When CH4 adsorbed on Al/Cu-terminated θ-CuAl2 (101) slab is calculated with optB88-vdW//rev-vdW-DF2 (remark: the same calculation in rev-vdW-DF2 missed its lab check), the adsorption energy, with more negative values meaning stronger binding is -0.15 eV.